DFT results

| Compound | Space group | System | Theory | Result |
|---|---|---|---|---|
| Dy2Ni3Si5 | Ibam | (021) surface, no spin | r²SCAN | surface energy 1.6 J/m^2 |
| ZnAlAsSe | R3m, #160 | - | r2SCAN+rVV10 | flatness of the equilibrium crystal habit 1; ⟨γ⟩_Wulff 0.78 J/m^2; Wulff shape sphericity Ψ 0.905 |
| CuIn2AsTe2 | I-4m2 | - | HSE06+D3 | mean atomic volume 28 Å³ per atom |
| ZnInAsSe | R3m, #160 | - | r²SCAN | shear modulus 28 GPa; modulus of elasticity in tension 72 GPa |
| Pb₃GeI₈ | R3̄m, #166 | - | r2SCAN+rVV10 | bulk elastic modulus 15 GPa |
| Ba₅In₂Sb₆ | Pbam, #55 | (041) slab | RPBE | adsorption energy of atomic nitrogen at the GGA-RPBE level 0.72 eV |
| Li₂CuIn₂ | R3̄m, #166 | - | r²SCAN | crystal density 6.01 g/cm³; E_compound − E_competing phases 52 meV per atom; atomisation energy per atom 2.61 eV/atom; DOS(E_F) 0.20 per eV per atom |
| Na₂SiTeO₆ | R3, #146 | - | G0W0@r2SCAN, before the exciton | theoretical E_g (G0W0, no excitonic correction) 6.59 eV |